ZnFr₂S₂ [#72] by r2SCAN+rVV10 => C44 2.6 GPa, C55 16.1 GPa, C66 2.7 GPa
ScAgSrTe₃ [#11] by r2SCAN+rVV10 => C44 24.5 GPa, C55 17.0 GPa, C66 36.0 GPa, C15 -6.7 GPa, C25 -1.1 GPa, C35 4.9 GPa
CdBeSe2 [Pmc21] by r2SCAN => C44 25.8 GPa, C55 22.9 GPa, C66 22.0 GPa
Al₄IrCoY₂ [#38] by r2SCAN => C44 35.7 GPa, C55 58.2 GPa, C66 94.5 GPa
YPSe₄ [#2] by r2SCAN+rVV10 => C44 6.0 GPa, C55 12.3 GPa, C66 12.8 GPa, C14 3.4 GPa, C15 -5.6 GPa, C16 -11.5 GPa
brannerite-type CdV2O6 [C2/m] by r2SCAN => C11 128 GPa, C12 87.7 GPa, C13 46.5 GPa, C22 246 GPa, C23 63.6 GPa, C33 107 GPa
Zr₃CrS₆ [#148] by r2SCAN => C15 -5.6 GPa
NiSrSb [#194] by r2SCAN+rVV10 => C11 124 GPa, C12 63.9 GPa, C13 36.3 GPa, C33 79.5 GPa, C44 32.3 GPa
Mg₅Se₄S [#71] by r2SCAN => C44 50.3 GPa, C55 45.0 GPa, C66 50.5 GPa
Mg3Ti9O20 [P1] by r2SCAN+U => C24 -0.1 GPa, C25 0.0 GPa, C26 2.7 GPa, C34 -0.1 GPa, C35 -0.1 GPa, C36 11.1 GPa
MgZnTe2 [I-42d] by r2SCAN+rVV10 => C11 60.4 GPa, C12 37.2 GPa, C13 37.6 GPa, C33 57.6 GPa, C44 24.8 GPa, C66 23.3 GPa
GaScSr₂O₅ [#36] by r2SCAN => C44 62.3 GPa, C55 55.2 GPa, C66 71.5 GPa